Simulation summary

compound  symmetry  system  method  remark  result  experimental value
CrCo3  I4/mmm, No. 139  +0.5% biaxial strain in the (001) plane  SevenNet-0 (machine-learned potential)  -  ΔE vs. the undeformed cell 0.175 meV per atom; mean biaxial stress (tension positive) 0.517 GPa  -
C4H6Cl10Si4  P-1, No. 2  -  r2SCAN+D3(BJ)  doubtful: the cell isn't fully relaxed  formation enthalpy -0.89 eV atom⁻¹  -
Mg2GdAu  I4/mmm, No. 139  -  HSE06 hybrid DFT  -  longitudinal wave speed cL in a polycrystal 3.537 km s⁻¹; transverse sound velocity vt of the polycrystalline aggregate 1.885 km s⁻¹; Debye temperature from elastic constants 227.2 K  -
SnZn4SSe4  R3m, No. 160  -  MACE-MPA-0 (machine-learned potential)  doubtful: it includes the strain energy of another functional's geometry  formation enthalpy -0.41 eV atom⁻¹  -
wakefieldite (YVO4)  -  +1% biaxial strain in the (100) plane  r2SCAN meta-GGA  -  computed band gap 3.27 eV  unstrained YVO4 (I41/amd): band gap 3.8 eV
ordered Sn0.5Si3.5C  Cm, No. 8  -  MACE-MPA-0 (machine-learned potential)  -  formation enthalpy 0.26 eV atom⁻¹  -
CdBi2S4  R-3m, No. 166  +1.5% uniaxial strain along [1-100], other dimensions held  HSE06+D3  -  computed band gap 1.65 eV  -
MnFeSe2  P-4m2, No. 115  +1.5% uniaxial strain along [001]  r2SCAN+D3(BJ)  -  total magnetic moment per atom 1.02 μB/atom  -